Calculated properties

Q: What does r2SCAN+rVV10 give for SnBaOTe (Pnma, No. 62)?
A: The formation energy is -1.77 eV/atom.

Task: estimate the r2SCAN+rVV10 result for PuKGeS3 (P2_1/m, No. 11).
Answer: formation energy -1.37 eV/atom

Q: What does r²SCAN give for La2ScMg6 (P6/mmm)?
A: The formation energy is -0.07 eV/atom.

Task: estimate the r²SCAN result for MgY3N (R-3c, No. 167).
Answer: formation energy -0.83 eV/atom

Q: What does r²SCAN give for In8Ag2Cu3 (Cmmm, No. 65)?
A: The formation energy is 0.00 eV/atom.

Task: estimate the r²SCAN result for Al3Zr5Y (P6_3/mcm, No. 193).
Answer: formation energy -0.33 eV/atom

Task: estimate the r²SCAN result for Ca2Cs2Si3O9 (Pc, No. 7).
Answer: formation energy -3.00 eV/atom

Q: What does r²SCAN give for LiEuO2 (Pnma)?
A: The formation energy is -2.69 eV/atom.